DFT results

LDA run on In₂Y₆CO (Fm3̄m), neutral oxygen self-interstitial, 30-atom supercell, elemental reference states (remark: doubtful: it includes the strain energy of another functional's geometry) finished: E_f = -4.51 eV
HSE06 run on Ag4SiGeS6 (Cm) finished: photon energy at which the absorption coefficient reaches 10 μm⁻¹ = 3.006 eV, 589 nm reflectivity = 19.01 %, index of refraction at 589 nm = 2.546, absorption index k at 589 nm = 0.000, index of refraction at 193 nm = 2.421, absorption index k at 193 nm = 1.364
HISS run on (112̄0) Ta₃AsP₂ surface (P6̄m2), 6.6 Å thin film finished: calculated minimum direct energy gap = 0.603 eV
TASK run on orthorhombic MgSiN2 (Pna21), As substituting for Si, 1 in 8 finished: net μ_spin per cell = 0.998 μ_B, maximum atom-resolved spin moment = 0.286 μ_B
MACE-MPA-0 (machine-learned potential) run on GaAl3Sb4 (I-42m), neutral Al vacancy (site 2 of 2), 32-atom cell, from the pure elements finished: E_f = 1.61 eV
SevenNet-0 (machine-learned potential) run on CdZn2O3 (Cc) finished: E_f = -1.31 eV per atom
SevenNet-l3i5 (machine-learned potential) run on SrAuP (Cmc21) finished: modulus of rigidity (Hill average) = 18.18 GPa, Young's modulus E in the Hill approximation = 46.75 GPa, ν_VRH = 0.286, isotropic aggregate VP = 2.941 km/s, transverse sound velocity vt of the polycrystalline aggregate = 1.611 km/s, Debye temperature from elastic wave velocities = 183.1 K
r2SCAN+D3(BJ) run on (010) Na₅RbAs₂ surface (Immm), 4.5 Å thin film finished: calculated band gap = 0.67 eV